DFT results

* gaseous BS, name: boron monosulfide: ωB97M-V//ωB97X-D3(BJ) S 3p character of the orbital vacated on vertical ionization 76 %, B 2p character of the orbital vacated on vertical ionization 20 %, RMS radius of the orbital vacated by vertical ionization 1.3 Å
* gaseous ScCl2(SH), name: dichloro(sulfanyl)scandium: ωB97M-V//ωB97X-D3(BJ) S 3p character of the orbital vacated on vertical ionization 87 %, Sc 3d character of the orbital vacated on vertical ionization 10 %, RMS radius of the orbital vacated by vertical ionization 1.4 Å
* gaseous MgCl(SH), name: chloro(sulfanyl)magnesium: ωB97M-V//ωB97X-D3(BJ) S 3p character of the orbital vacated on vertical ionization 98 %, RMS radius of the orbital vacated by vertical ionization 1.3 Å
* gaseous TiF4(SMe2), name: (dimethyl sulfide)tetrafluorotitanium: ωB97M-V//ωB97X-D3(BJ) S 3p character of the orbital vacated on vertical ionization 77 %, H 1s character of the orbital vacated on vertical ionization 10 %, F 2p character of the orbital vacated on vertical ionization 6 %, RMS radius of the orbital vacated by vertical ionization 1.7 Å
* gaseous Zn(SMe)2, name: bis(methanethiolato)zinc: ωB97M-V//ωB97X-D3(BJ) S 3p character of the orbital vacated on vertical ionization 91 %, H 1s character of the orbital vacated on vertical ionization 5 %, RMS radius of the orbital vacated by vertical ionization 1.5 Å
* gaseous GaMe2(StBu), name: (tert-butanethiolato)dimethylgallium: ωB97M-V//ωB97X-D3(BJ) S 3p character of the orbital vacated on vertical ionization 85 %, Ga 4p character of the orbital vacated on vertical ionization 6 %, RMS radius of the orbital vacated by vertical ionization 1.5 Å
* gaseous CS2, name: carbon disulfide: ωB97M-V//ωB97X-D3(BJ) S 3p character of the orbital vacated on vertical ionization 99 %, RMS radius of the orbital vacated by vertical ionization 1.9 Å
* gaseous Si(SH)2, name: bis(sulfanyl)silicon: ωB97M-V//ωB97X-D3(BJ) S 3p character of the orbital vacated on vertical ionization 34 %, Si 3p character of the orbital vacated on vertical ionization 32 %, Si 3s character of the orbital vacated on vertical ionization 29 %, fraction of the orbital vacated by vertical ionization not spanned by the occupied free-atom shells 4 %, RMS radius of the orbital vacated by vertical ionization 1.9 Å
* gaseous GaCl2(StBu), name: (tert-butanethiolato)dichlorogallium: ωB97M-V//ωB97X-D3(BJ) S 3p character of the orbital vacated on vertical ionization 84 %, C 2p character of the orbital vacated on vertical ionization 4 %, Ga 4p character of the orbital vacated on vertical ionization 4 %, RMS radius of the orbital vacated by vertical ionization 1.6 Å
* gaseous Me2S2, name: dimethyl disulfide: ωB97M-V//ωB97X-D3(BJ) S 3p character of the orbital vacated on vertical ionization 86 %, H 1s character of the orbital vacated on vertical ionization 5 %, C 2p character of the orbital vacated on vertical ionization 4 %, RMS radius of the orbital vacated by vertical ionization 1.8 Å
* gaseous AsMe2(SMe), name: (methanethiolato)dimethylarsine: ωB97M-V//ωB97X-D3(BJ) S 3p character of the orbital vacated on vertical ionization 71 %, As 4p character of the orbital vacated on vertical ionization 11 %, C 2p character of the orbital vacated on vertical ionization 7 %, H 1s character of the orbital vacated on vertical ionization 6 %, RMS radius of the orbital vacated by vertical ionization 1.8 Å
* gaseous Zr(SH)4, name: tetrakis(sulfanyl)zirconium: ωB97M-V//ωB97X-D3(BJ) S 3p character of the orbital vacated on vertical ionization 95 %, RMS radius of the orbital vacated by vertical ionization 2.3 Å
* gaseous Ti(OMe)3(SMe), name: (methanethiolato)trimethoxotitanium: ωB97M-V//ωB97X-D3(BJ) S 3p character of the orbital vacated on vertical ionization 82 %, O 2p character of the orbital vacated on vertical ionization 6 %, H 1s character of the orbital vacated on vertical ionization 5 %, Ti 3d character of the orbital vacated on vertical ionization 5 %, RMS radius of the orbital vacated by vertical ionization 1.6 Å
* gaseous AlMe2(StBu), name: (tert-butanethiolato)dimethylaluminium: ωB97M-V//ωB97X-D3(BJ) S 3p character of the orbital vacated on vertical ionization 85 %, Al 3p character of the orbital vacated on vertical ionization 6 %, RMS radius of the orbital vacated by vertical ionization 1.5 Å
* gaseous tBuSH, name: tert-butanethiol: ωB97M-V//ωB97X-D3(BJ) S 3p character of the orbital vacated on vertical ionization 92 %, C 2p character of the orbital vacated on vertical ionization 5 %, RMS radius of the orbital vacated by vertical ionization 1.5 Å
* gaseous WO2S, name: dioxosulfidotungsten: ωB97M-V//ωB97X-D3(BJ) S 3p character of the orbital vacated on vertical ionization 81 %, O 2p character of the orbital vacated on vertical ionization 14 %, RMS radius of the orbital vacated by vertical ionization 1.6 Å
* gaseous SF3, name: sulfur trifluoride: ωB97M-V//ωB97X-D3(BJ) S 3p character of the orbital vacated on vertical ionization 63 %, F 2p character of the orbital vacated on vertical ionization 34 %, RMS radius of the orbital vacated by vertical ionization 1.4 Å
* gaseous SiS2, name: silicon disulfide: ωB97M-V//ωB97X-D3(BJ) S 3p character of the orbital vacated on vertical ionization 97 %, RMS radius of the orbital vacated by vertical ionization 2.1 Å
* gaseous BCl2(SMe), name: dichloro(methanethiolato)borane: ωB97M-V//ωB97X-D3(BJ) S 3p character of the orbital vacated on vertical ionization 75 %, Cl 3p character of the orbital vacated on vertical ionization 13 %, H 1s character of the orbital vacated on vertical ionization 5 %, B 2p character of the orbital vacated on vertical ionization 4 %, RMS radius of the orbital vacated by vertical ionization 1.7 Å
* gaseous InMe2(SH), name: dimethyl(sulfanyl)indium: ωB97M-V//ωB97X-D3(BJ) S 3p character of the orbital vacated on vertical ionization 93 %, In 5p character of the orbital vacated on vertical ionization 6 %, RMS radius of the orbital vacated by vertical ionization 1.4 Å
* gaseous RhS2, name: rhodium disulfide: ωB97M-V//ωB97X-D3(BJ) (remark: a ground state's spin is unsure; a species has a lower, rearranged form; spin-contaminated; lacks the spin-orbit correction) S 3p character of the orbital vacated on vertical ionization 74 %, Rh 4d character of the orbital vacated on vertical ionization 22 %, RMS radius of the orbital vacated by vertical ionization 1.6 Å
* gaseous OsS2, name: osmium disulfide: ωB97M-V//ωB97X-D3(BJ) (remark: spin-contaminated) S 3p character of the orbital vacated on vertical ionization 46 %, Os 5d character of the orbital vacated on vertical ionization 39 %, Os 6s character of the orbital vacated on vertical ionization 12 %, RMS radius of the orbital vacated by vertical ionization 1.9 Å
* gaseous SiH3(SMe), name: (methanethiolato)silane: ωB97M-V//ωB97X-D3(BJ) S 3p character of the orbital vacated on vertical ionization 85 %, H 1s character of the orbital vacated on vertical ionization 13 %, RMS radius of the orbital vacated by vertical ionization 1.6 Å
* gaseous HfCl3(SMe), name: trichloro(methanethiolato)hafnium: ωB97M-V//ωB97X-D3(BJ) S 3p character of the orbital vacated on vertical ionization 79 %, Hf 5d character of the orbital vacated on vertical ionization 7 %, Cl 3p character of the orbital vacated on vertical ionization 6 %, H 1s character of the orbital vacated on vertical ionization 5 %, RMS radius of the orbital vacated by vertical ionization 1.6 Å
* gaseous Se(SMe)2, name: bis(methanethiolato)selenium: ωB97M-V//ωB97X-D3(BJ) S 3p character of the orbital vacated on vertical ionization 46 %, Se 4p character of the orbital vacated on vertical ionization 44 %, RMS radius of the orbital vacated by vertical ionization 2.0 Å
* gaseous EtSH, name: ethanethiol: ωB97M-V//ωB97X-D3(BJ) S 3p character of the orbital vacated on vertical ionization 92 %, RMS radius of the orbital vacated by vertical ionization 1.4 Å
* gaseous SbCl2(SH), name: dichloro(sulfanyl)antimony: ωB97M-V//ωB97X-D3(BJ) S 3p character of the orbital vacated on vertical ionization 89 %, Cl 3p character of the orbital vacated on vertical ionization 9 %, RMS radius of the orbital vacated by vertical ionization 1.6 Å
* gaseous RuS2, name: ruthenium disulfide: ωB97M-V//ωB97X-D3(BJ) (remark: a ground state's spin is unsure) S 3p character of the orbital vacated on vertical ionization 49 %, Ru 4d character of the orbital vacated on vertical ionization 36 %, Ru 5s character of the orbital vacated on vertical ionization 12 %, RMS radius of the orbital vacated by vertical ionization 1.9 Å
* gaseous InMe2(SMe), name: (methanethiolato)dimethylindium: ωB97M-V//ωB97X-D3(BJ) S 3p character of the orbital vacated on vertical ionization 87 %, H 1s character of the orbital vacated on vertical ionization 5 %, In 5p character of the orbital vacated on vertical ionization 5 %, RMS radius of the orbital vacated by vertical ionization 1.5 Å
* gaseous SiH3(StBu), name: (tert-butanethiolato)silane: ωB97M-V//ωB97X-D3(BJ) S 3p character of the orbital vacated on vertical ionization 85 %, H 1s character of the orbital vacated on vertical ionization 9 %, RMS radius of the orbital vacated by vertical ionization 1.6 Å
* gaseous GeF4(SMe2), name: (dimethyl sulfide)tetrafluorogermanium: ωB97M-V//ωB97X-D3(BJ) S 3p character of the orbital vacated on vertical ionization 71 %, F 2p character of the orbital vacated on vertical ionization 12 %, H 1s character of the orbital vacated on vertical ionization 10 %, RMS radius of the orbital vacated by vertical ionization 1.7 Å
* gaseous AgS, name: silver monosulfide: ωB97M-V//ωB97X-D3(BJ) S 3p character of the orbital vacated on vertical ionization 96 %, RMS radius of the orbital vacated by vertical ionization 1.4 Å